Calculated properties

Within r2SCAN, a (111) slab of Pd4AuB (C2/c) is found to have a work function Φ of 4.60 eV.

Within r2SCAN, the (101) surface of PrPd4Sb2 (P42/mnm) is found to have a work function Φ of 3.54 eV.

A (001) slab of Y4HfN5 (I4/m) was studied in r2SCAN, where its work function Φ equals 1.70 eV.

Within PBEsol, a (110) slab of MoNi8 (I4/mmm) (treated as non-magnetic) is found to have a work function Φ of 4.93 eV.

The (001) surface of SmPdSb2 (P4/nmm) was studied in r2SCAN, where its work function Φ equals 4.67 eV.

The (221) surface of YRh3C (Pm-3m) was studied in r2SCAN, where its work function Φ equals 3.99 eV.

Within r²SCAN+rVV10, a (31-1) slab of Y3Te2Se2 (C2/m) is found to have a work function Φ of 3.54 eV.

Within r2SCAN, a (041) slab of YCrB4 (Pbam) is found to have a work function Φ of 4.06 eV.

A (0001) slab of Li3Ni4Ge2 (P-3m1) was studied in r2SCAN, where its work function Φ equals 2.58 eV.

Within r2SCAN, the (011) surface of Mg2Pd6P (Immm) is found to have a work function Φ of 4.89 eV.

Within r²SCAN+rVV10, the (001) surface of Y5Bi4Se (I4/m) is found to have a work function Φ of 3.57 eV.

A (11-20) slab of Ta2CuGa3 (P63/mmc) was studied in r2SCAN, where its work function Φ equals 4.50 eV.

Within r2SCAN, a (0001) slab of Fe5Ge (P-3m1) is found to have a work function Φ of 4.59 eV.

A (001) slab of LaEr2Si4 (Immm) was studied in r2SCAN, where its work function Φ equals 2.65 eV.

A (110) slab of Er11Ir4Tl9 (Cmmm) was studied in r2SCAN, where its work function Φ equals 3.45 eV.

A (11-20) slab of Chevrel-phase SmMo6S8 was studied in r2SCAN, where its work function Φ equals 5.21 eV.

The (100) surface of MgNiP (Pnma) (no spin) was studied in r2SCAN, where its work function Φ equals 2.89 eV.

Within r2SCAN, a (110) slab of PbBi2O6 (P42/mnm) is found to have a work function Φ of 5.94 eV.

A (111) slab of CaBe2Ge2-type GdIr2Si2 was studied in r²SCAN+rVV10, where its work function Φ equals 4.49 eV.

A (31-2) slab of Ag8Au3 (C2/m) was studied in r2SCAN, where its work function Φ equals 4.58 eV.

Within r2SCAN, a (001) slab of HoCd3Pb (Imma) is found to have a work function Φ of 3.90 eV.

Within r2SCAN, a (105) slab of Mn3Co4Al (I4/mmm) is found to have a work function Φ of 4.05 eV.

Within r2SCAN, a (211) slab of MnCo3Ge2 (Pmma) is found to have a work function Φ of 4.53 eV.

Within r2SCAN, the (021) surface of Os2Ge3 (Pbcn) is found to have a work function Φ of 4.63 eV.